Simulation summary

## Mn₂FeAlC [No. 123]
r2SCAN meta-GGA results
modulus of elasticity in shear: 83 GPa
elastic modulus: 206 GPa

## Sc3Ta2TlB8Bi [P3m1]
r2SCAN meta-GGA results
modulus of elasticity in shear: 82 GPa
elastic modulus: 197 GPa

## RbIr₂B₂ [No. 139]
r²SCAN+rVV10 results
modulus of elasticity in shear: 44 GPa
elastic modulus: 111 GPa

## NaSr₃Fe₈As₈ [No. 12]
r2SCAN meta-GGA results
modulus of elasticity in shear: 29 GPa
elastic modulus: 74 GPa

## Ti₈Pt₈Si₇As [No. 216]
DFT (PBEsol) results
modulus of elasticity in shear: 69 GPa
elastic modulus: 184 GPa

## BiSbO₂S [No. 4]
r2SCAN meta-GGA results
modulus of elasticity in shear: 12 GPa
elastic modulus: 29 GPa

## Hf10Ta2Be4HgSi8Te4 [C2/m]
r2SCAN meta-GGA results
modulus of elasticity in shear: 33 GPa
elastic modulus: 79 GPa

## AlNb₃O₆ [No. 182]
r2SCAN meta-GGA results
modulus of elasticity in shear: 132 GPa
elastic modulus: 319 GPa

## La₄Ni₁₃ [No. 166]
r2SCAN meta-GGA results
modulus of elasticity in shear: 32 GPa
elastic modulus: 87 GPa

## Sc₂Mn₃Al₉ [No. 63]
r2SCAN meta-GGA results
modulus of elasticity in shear: 60 GPa
elastic modulus: 149 GPa

## Sr₃La₅Mn₄Ta₄O₂₄ [No. 1]
r2SCAN meta-GGA results
modulus of elasticity in shear: 63 GPa
elastic modulus: 165 GPa

## Mo4CdSnB4 [I-42m]
r2SCAN meta-GGA results
modulus of elasticity in shear: 104 GPa
elastic modulus: 264 GPa

## Ba₄RuO₆ [No. 139]
r2SCAN meta-GGA results
modulus of elasticity in shear: 50 GPa
elastic modulus: 129 GPa

## CaCo2Te3O8Cl2 [P21/c]
r²SCAN+U+rVV10 results
modulus of elasticity in shear: 18 GPa
elastic modulus: 47 GPa

## Bi₈Al₂CrSi₉O₃₆ [No. 6]
r2SCAN meta-GGA results
modulus of elasticity in shear: 39 GPa
elastic modulus: 96 GPa

## Bi₂O₂(TeO₃) [No. 39]
r²SCAN+rVV10 results
modulus of elasticity in shear: 31 GPa
elastic modulus: 77 GPa

## Cd₂SCl₂ [No. 164]
r²SCAN+rVV10 results
modulus of elasticity in shear: 17 GPa
elastic modulus: 43 GPa

## KYCd₂S₄ [No. 160]
r²SCAN+rVV10 results
modulus of elasticity in shear: 20 GPa
elastic modulus: 54 GPa

## Ti₉S₂₈ [No. 150]
r²SCAN+rVV10 results
modulus of elasticity in shear: 19 GPa
elastic modulus: 50 GPa

## CrSn₂O₄(PO₄)₂ [No. 14]
r²SCAN+rVV10 results
modulus of elasticity in shear: 44 GPa
elastic modulus: 104 GPa

## SrNb₂Se₄ [No. 60]
r²SCAN+rVV10 results
modulus of elasticity in shear: 31 GPa
elastic modulus: 82 GPa

## ScZr23N32 [Pm]
r2SCAN meta-GGA results
modulus of elasticity in shear: 94 GPa
elastic modulus: 245 GPa

## NiGeO3 [R-3]
r2SCAN meta-GGA results
modulus of elasticity in shear: 105 GPa
elastic modulus: 271 GPa

## Mg₂Ni₉O₁₃ [No. 8]
r2SCAN meta-GGA results
modulus of elasticity in shear: 74 GPa
elastic modulus: 196 GPa